Calculated properties

compound & case & theory & remark & result \\
\hline
Fe_W with an adjacent S vacancy in freestanding single-layer 2H-WS$_{2}$ & - & HSE06 & a hybrid suits the metal reservoir poorly; not checked against measurements & formation energy when neutral (from bcc Fe, bcc W and α-S) 5.45 eV \\
wurtzite-structure AlN with 33.3% of its cation sites occupied by Y & (0001) film, +2% biaxial strain, one Al$_{32}$Y$_{16}$N$_{48}$ SQS, single-domain & r²SCAN+rVV10 & not checked against measurements & elastic stiffness coefficient c11 (Voigt notation) 241 GPa; elastic stiffness coefficient c12 (Voigt notation) 120 GPa; elastic stiffness coefficient c13 (Voigt notation) 114 GPa; elastic stiffness coefficient c33 (Voigt notation) 209 GPa; elastic stiffness coefficient c44 (Voigt notation) 89 GPa \\
reaction ZrHCl(g) + e⁻ → ZrCl⁺(g) + H⁻(g) + e⁻ & - & B2GP-PLYP-D3(BJ)//ωB97X-D3(BJ) & not checked against measurements & 0 K thermochemical threshold energy 9.03 eV \\
reaction in which H$_{2}$O$_{2}$ in water oxidizes the germanium–silicon bond of the SiGe model cluster GeH(GeH$_{3}$)(SiH$_{3}$)-SiH$_{3}$ & stepwise oxidation mechanism, 3 additional explicit waters, etchant concentration 1 mol/L & LC-ωPBE-D3(BJ)/SMD//B3LYP-D4 & this method missed its lab check; ωB97M-V's barriers for Ge and SiGe are far above those from measured etch rates & Gibbs energy of activation at 25 °C taken as the largest increase from the reactants or any preceding minimum 164.2 kJ/mol; log10(k$_{Eyring}$/s⁻¹) per bond at 25 °C with 1 mol/L etchant -16.0 \\
a free-standing (110) film of 6 cation layers cut from tetragonal (P42/nmc) ZrO2 & indexed on a 3.6 × 3.6 × 5.2 Å cell, with 1 HF taken up on each face per 26 Å² cell & r²SCAN+rVV10 & not checked against measurements; it may have no barrier to the lower form; only metastable & average metal–OH bond length of surface μ_2-OH 2.22 Å; mean Bader charge q$_{B}$ of surface OH species shared by 2 metal centres -0.69 e \\
dissociation step *Co(CO)$_{2}$(NO) → *Co(CO)$_{2}$ + *NO on the (110) facet of CoSi$_{2}$ terminated by both Co and Si & - & rev-vdW-DF2 & this method missed its lab check & energy barrier for the surface reaction from the adsorbed initial state 0.49 eV \\
gaseous TaF4(OtBu) & name: (tert-butoxo)tetrafluorotantalum & ωB97M-V//ωB97X-D3(BJ) & - & ΔE for cation relaxation from the neutral equilibrium structure to a rearranged structure -1.85 eV \\
bare Mo(110) & MoOCl4 adsorbed on a full inhibitor layer of acetylacetone (enol) (bound by Hacac → C5H7O2* + ½ H2; 3.3 per nm²), 1.54 nm² cell & transition-state theory on r²SCAN+rVV10 & not checked against measurements; each molecule is taken to wait as the bound ion; the adsorbed precursor is ionized, so this holds only at about one per cell; with estimated vibrations & k$_{B}$ T² d ln k$_{des}$/dT for molecular desorption at 400 °C 1.97 eV; log10 of the desorption prefactor of the molecularly adsorbed species in s⁻¹ at 400 °C 16.6; log10 of the first-order rate constant for molecular desorption in s⁻¹ at 250 °C -2.4; log10 of the first-order rate constant for molecular desorption in s⁻¹ at 400 °C 1.8; log10 of the first-order rate constant for molecular desorption in s⁻¹ at 550 °C 4.5 \\